Formula; Symmetry; Theory; Remark; Result
CuNbS5Sn; P21/m; r2SCAN+rVV10; or more; m*_e along the heaviest axis 50 m_0
N4Si2W; P63/mmc; r2SCAN; or more; m*_e along the heaviest axis 50 m_0
Hf2Li10MoN8; C2/m; r2SCAN; or more; "m*_e along the heaviest axis 50 m_0; largest principal effective mass of holes 50 m_0"
Ca2O10RbTa3; P4/mmm; a calculation of effective masses (r2SCAN on HSE06's structure, without spin-orbit coupling); or more; "m*_e along the heaviest axis 50 m_0; largest principal effective mass of holes 50 m_0"
YHfTaO6; Pc; a calculation of effective masses (r2SCAN on HSE06's structure, without spin-orbit coupling); or more; "m*_e along the heaviest axis 50 m_0; largest principal effective mass of holes 50 m_0"
Bi2Pb5S8; P-3m1; r2SCAN+rVV10; or more; m*_e along the heaviest axis 50 m_0
AsClGa; P-3m1; r2SCAN+rVV10; or more; m*_e along the heaviest axis 50 m_0
Cl4IInSn2; I4/mcm; r2SCAN; or more; m*_e along the heaviest axis 50 m_0